Calculated properties

ZnGaPS (P3m1), temperature: 300, grain: 20 / DFT-r2SCAN / lattice thermal conductivity along c at 300 K by the Boltzmann equation in r2SCAN 25.37 W/(m K)
zircon-type TaBO4, temperature: 300, grain: 20 / DFT-r2SCAN / lattice thermal conductivity along c at 300 K by the Boltzmann equation in r2SCAN 51.93 W/(m K)
rhombohedral F1 Nd3 O4 (R-3m, #166), temperature: 300 / DFT-r2SCAN / lattice thermal conductivity along c at 300 K by the Boltzmann equation in r2SCAN 2.66 W/(m K)
MgZn2O3 (P63mc), temperature: 300, grain: 20 / DFT-r2SCAN / lattice thermal conductivity along c at 300 K by the Boltzmann equation in r2SCAN 25.69 W/(m K)
LaNb3O6 (P6322), temperature: 300 / DFT-r2SCAN / lattice thermal conductivity along c at 300 K by the Boltzmann equation in r2SCAN 9.75 W/(m K)
trigonal ordered Rb0.5Na0.5SnSb (P3m1, #156), temperature: 300 / r²SCAN+rVV10 / lattice thermal conductivity along c at 300 K by the Boltzmann equation in r2SCAN 0.75 W/(m K)
LaTaO4 (P21/c), temperature: 300 / DFT-r2SCAN / lattice thermal conductivity along c at 300 K by the Boltzmann equation in r2SCAN 2.87 W/(m K)
tetragonal Br1 Cl5 Cs2 Sn1 (I4mm, #107), temperature: 300 / DFT-r2SCAN / lattice thermal conductivity along c at 300 K by the Boltzmann equation in r2SCAN 0.40 W/(m K)
cubic beryllium oxide (BeO) (F-43m, #216), temperature: 300, grain: 20 / DFT-r2SCAN / lattice thermal conductivity along c at 300 K by the Boltzmann equation in r2SCAN 458.46 W/(m K); vs lab value: BeO (P63mc): thermal conductivity = 220 W/(m K)
monoclinic ordered Cs2Hg1.5Zn1.5GeSe6 (C2/c, #15), temperature: 300 / DFT-r2SCAN / lattice thermal conductivity along c at 300 K by the Boltzmann equation in r2SCAN 0.25 W/(m K)
rhombohedral zinc beryllium selenide (ZnBeSe2) (R3m, #160), temperature: 300 / r²SCAN+rVV10 / lattice thermal conductivity along c at 300 K by the Boltzmann equation in r2SCAN 19.88 W/(m K)
NbRhGe (F-43m), temperature: 300, grain: 20 / r²SCAN+rVV10 / lattice thermal conductivity along c at 300 K by the Boltzmann equation in r2SCAN 36.36 W/(m K)